- schafarzikite-type zinc antimonite: r²SCAN energy separation between the two highest valence bands 0.00 eV
- Ag2Au4Sn3 in No. 12: r²SCAN N(EF) with SOC 0.33 per eV per atom
- YRhIrB2 in No. 119: r²SCAN ε″ (interband, 3 eV) 12, ε″ (interband, 5 eV) 7.5
- Sc2TiNiCu2Al3 in Amm2: r²SCAN elastic stiffness C44 69.4 GPa, elastic stiffness C55 94.7 GPa, elastic stiffness C66 107 GPa